DFT results

optB88-vdW//rev-vdW-DF2 run on loss of one Cl atom from adsorbed RhCl(PF3)2 to the Rh(111) surface, leaving Rh(PF3)2* and Cl*, at a silicon precoverage of 10.2 atoms per nm², surface cell area 1.57 nm² (remark: the same calculation in rev-vdW-DF2 missed its lab check on clean surfaces' barriers; an adsorbed state may be short-lived; it may split as it lands; no saddle, as the path falls straight to the products) finished: forward barrier on the proposed reaction coordinate, measured from the adsorbed reactant = 0.23 eV
binary-encounter-Bethe (BEB) theory on Hartree-Fock orbitals with an ωB97M-V threshold run on gaseous SnCl3(OH), name: trichloro(hydroxo)tin (remark: not checked against measurements) finished: peak total electron-impact ionisation cross-section = 13.2 Å², electron kinetic energy at the ionisation cross-section peak (E_peak) = 75 eV